## ZnAlAsSe [#160], vacant As site (Vac_As)
hybrid DFT (HSE06) results
remark: further charges may be stable
transition level above valence band (+3/+1): 0.62 eV
transition level below conduction band (+3/+1): 1.80 eV
transition level above valence band (+1/-1): 1.25 eV
transition level below conduction band (+1/-1): 1.17 eV

## TlTaS₃ [#62], interstitial Ta (Taᵢ)
hybrid DFT (HSE06) results
remark: further charges may be stable
transition level above valence band (+2/+1): 1.07 eV
transition level below conduction band (+2/+1): 0.02 eV
transition level above valence band (+1/0): 1.09 eV
transition level below conduction band (+1/0): 0.00 eV